Al₂Cu₃Ni₃ (space group Pmmm, #47) was studied in r²SCAN, where its Ni 3d projected DOS at the Fermi level (states/eV per Ni atom) equals 0.34, its Cu 3d projected DOS at the Fermi level (states/eV per Cu atom) equals 0.12 and its Al 3p projected DOS at the Fermi level (states/eV per Al atom) equals 0.32.

Within r²SCAN, CaCu2In9 (space group I41/amd) is found to have a Ca 3d projected DOS at the Fermi level (states/eV per Ca atom) of 0.22, a Cu 3d projected DOS at the Fermi level (states/eV per Cu atom) of 0.074, an In 5s projected DOS at the Fermi level (states/eV per In atom) of 0.10 and an In 5p projected DOS at the Fermi level (states/eV per In atom) of 0.26.

Within r²SCAN, ZnAg₂SbS₄ (space group I4̄, #82) is found to have an Ag 4d projected DOS at the Fermi level (states/eV per Ag atom) of 0.078, a Zn 3d projected DOS at the Fermi level (states/eV per Zn atom) of 0.014, a Sb 5s projected DOS at the Fermi level (states/eV per Sb atom) of 0.47, a Sb 5p projected DOS at the Fermi level (states/eV per Sb atom) of 0.008 and a S 3p projected DOS at the Fermi level (states/eV per S atom) of 0.41.

Within r²SCAN, Pt₄NiCo (space group P4/mmm, #123) is found to have a Co 3d projected DOS at the Fermi level (states/eV per Co atom) of 1.22, a Ni 3d projected DOS at the Fermi level (states/eV per Ni atom) of 1.05 and a Pt 5d projected DOS at the Fermi level (states/eV per Pt atom) of 0.50.

Within r²SCAN, Ti₃HfC₂Sb₂ (space group P3m1, #156) is found to have a Hf 5d projected DOS at the Fermi level (states/eV per Hf atom) of 0.50, a Ti 3d projected DOS at the Fermi level (states/eV per Ti atom) of 1.02, a C 2p projected DOS at the Fermi level (states/eV per C atom) of 0.082, a Sb 5s projected DOS at the Fermi level (states/eV per Sb atom) of 0.025 and a Sb 5p projected DOS at the Fermi level (states/eV per Sb atom) of 0.54.

Zr8C3N4 (space group C2/m) was studied in r²SCAN, where its Zr 4d projected DOS at the Fermi level (states/eV per Zr atom) equals 0.25, its C 2p projected DOS at the Fermi level (states/eV per C atom) equals 0.10 and its N 2p projected DOS at the Fermi level (states/eV per N atom) equals 0.055.

Within r²SCAN+rVV10, Cd₂Ba₃Sb₄ (space group C2/m, #12) is found to have a Ba 5d projected DOS at the Fermi level (states/eV per Ba atom) of 0.097, a Cd 4d projected DOS at the Fermi level (states/eV per Cd atom) of 0.003, a Sb 5s projected DOS at the Fermi level (states/eV per Sb atom) of 0.009 and a Sb 5p projected DOS at the Fermi level (states/eV per Sb atom) of 0.15.

Al₈Rh₂Ca (space group Pbam, #55) was studied in r²SCAN, where its Ca 3d projected DOS at the Fermi level (states/eV per Ca atom) equals 0.14, its Rh 4d projected DOS at the Fermi level (states/eV per Rh atom) equals 0.12 and its Al 3p projected DOS at the Fermi level (states/eV per Al atom) equals 0.12.